Calculated properties

formula; space group; system; method; remark; result
In2GaTe2Se; P3m1; Cd substituting for Ga, 1 in 4; DFT (PBEsol); -; average DOS within approximately ±0.4 eV of the Fermi level 0.375 states/eV per atom
L12 AuCu3; Pm-3m; (111) surface, 8.6 Å film; PW91; -; WF 4.94 eV
ordered HgS0.6Se0.4; R3m, #160; (11-20) surface, thickness t = 4.2 Å; DFT-LDA; -; ionization energy 5.51 eV
CdSi3Sr; I4mm, #107; (100) surface, thickness t = 4.6 Å; DFT (PBEsol); -; WF 3.78 eV
C2GeRe4SiY2; Amm2, #38; -; PW91; -; V/N 16.1 Å³ per atom
GeBiInTe4; R3m; sheet, 2 layers; rVV10; -; "avg. NN distance rNN 3.030 Å; thickness between the outermost atoms 24.61 Å; average interlayer spacing 13.74 Å"
Ba4O12Sn2TiZr; I4/mmm, #139; -; r²SCANh; doubtful: it includes the strain energy of another functional's geometry; E_mix (ref. Ba2TiSnO6 and Ba2ZrSnO6, both P4/mmm) -2.811 meV per atom
Ge2O6Sn; C2/c, #15; (001) surface, thickness t = 8.0 Å; HSE06 hybrid DFT; -; ionization energy 8.26 eV
Ge2Si; C2/m; (100) surface, 11.9 Å film, hydrogen-capped; r2SCAN meta-GGA; -; E_surf with the bulk solid and H2 molecules as reference states 0.252 J m-2
Si6Ta2W; C222, #21; -; PET-OMAD-S (machine-learned potential); without LO-TO splitting; highest-frequency Γ mode without LO–TO splitting 411 cm^-1
SnHfO3; R-3; -; rev-vdW-DF2; -; V/N 17.2 Å³ per atom
Mn2Sb; P4/nmm, #129; (100) surface, thickness t = 3.9 Å; DFT (PBEsol); not the ground state; computed E_gap 0.00 eV
ordered SnS0.5Se1.5; Cm, #8; two-dimensional crystal, 2-layer stack; TPSS; doubtful; electron affinity 5.15 eV
Ir2PtPdSi4; Pm; In substituting for Si (site 4 of 4), 25% In; DFT (PBEsol); -; "a 5.600 Å; b-axis lattice constant 3.465 Å; unit-cell parameter c 6.409 Å; ⟨dNN⟩ (dopant site, 8-fold coordination) 2.724 Å; volumetric strain based on volume per atom 8.001 %"
AuCoGe2Ti2; Pmn21, #31; Zn_Au center, 1 of 4 replaced; DFT (PBEsol); -; "a 3.784 Å; b-axis lattice constant 6.283 Å; unit-cell parameter c 7.361 Å; ⟨dNN⟩ (dopant site, 12-fold coordination) 2.734 Å; volumetric strain based on volume per atom -1.103 %"
O6PbV2; C2/m, #12; two-dimensional crystal, 2-layer stack; DFT-LDA; -; mh* (harmonic average over directions) 6.574 m0
GaAl2PAs2; P3m1; neutral Al-on-Ga antisite, 24-atom cell; DFT (PBEsol); -; "average outward displacement of the defect's nearest neighbors 0.002 Å; largest displacement magnitude among host-lattice atoms 0.007 Å"
Al3In3Se4Te2; -; two-dimensional crystal; r2SCAN meta-GGA; doubtful; ionization energy 5.59 eV
In2Ni3S2 shandite; -; Ni_In (q = 0) center (6-fold site), relative to the pure elements, supercell of 28 atoms; DFT (PBEsol); -; formation enthalpy 2.36 eV
TiSi; -; (010) film, about 8 Å thick, with Hf for the outermost Ti; DFT (PBE); -; "avg. NN distance rNN 2.640 Å; thickness between the outermost atoms 6.896 Å; nearest-neighbor distance between a substituted site and the rest of the film 2.646 Å"
NbS4W; C2/m, #12; two-dimensional crystal, 2-layer stack; PBE+D3(BJ); -; average DOS within approximately ±0.2 eV of the Fermi level 0.457 states/eV per atom
CrF3; R-3c, #167; (10-10) surface, thickness t = 5.7 Å; DFT (PBEsol); -; electron affinity 5.76 eV
Co4Nb4PbSn3; P-43m, #215; -; DFT (PBEsol); -; "crystal density 9.405 g/cm³; avg. NN distance rNN 2.551 Å; a 5.912 Å; average distance between Sn and its 4 nearest neighbours 2.551 Å; average distance between Pb and its 4 nearest neighbours 2.587 Å"
ordered Hf0.5Ti0.5S3; -; two-dimensional crystal; DFT (PBE); doubtful; ionization energy 5.57 eV
Mg3Sn; P63/mmc; (0001) surface, 12.9 Å film; DFT (PBEsol); doubtful; average DOS within approximately ±0.2 eV of the Fermi level 0.408 states/eV per atom
AsFe2I; P4mm, #99; two-dimensional crystal, 3-layer stack; rev-vdW-DF2; -; "average DOS within approximately ±0.2 eV of the Fermi level 0.650 states/eV per atom; spin polarization near the Fermi level 1.32 %; largest atomic spin magnetic moment 2.361 Bohr magnetons"
CdSnSb2; R3m; Se substituting for Sb (next to 1 Cd and 3 Sn), 1 in 14; DFT (PBEsol); -; "a 4.635 Å; unit-cell parameter c 22.00 Å; ⟨dNN⟩ (dopant site, 4-fold coordination) 2.834 Å; volumetric strain based on volume per atom -0.622 %"
CoPdNi; P3m1; -; DFT (PBE); -; lowest q = 0 optical phonon frequency ν_opt (minus sign if imaginary) 89.05 cm^-1
AlGaNP; R3m, #160; (11-20) surface, thickness t = 3.5 Å; r2SCAN meta-GGA; -; electron affinity 4.06 eV
As3Ga2In4P3; P3m1, #156; -; DFT (PBEsol); -; K0 61 GPa
Si2Sr; P4132, #213; (001) surface, thickness t = 8.2 Å; DFT (PBE); -; WF 3.58 eV
6H-SiC; P63mc; neutral C vacancy (site 3 of 3), 48-atom cell, C-rich; PET-OMAD-S (machine-learned potential); -; formation enthalpy 3.21 eV